DFT-PBEsol predicts that CdZn4S4Se [R3m] (-0.75% biaxial strain in the (0001) plane) has a hole effective mass (harmonic mean over directions) of 0.327 m_0, an elastic strain energy of 1.166 meV atom⁻¹ and a ⟨σ∥⟩ (tension positive) of -1.025 GPa. DFT-PBEsol predicts that Ag2Cl6LiSc [Fm-3m, no. 225] (6 GPa) has a hole effective mass (harmonic mean over directions) of 1.114 m_0.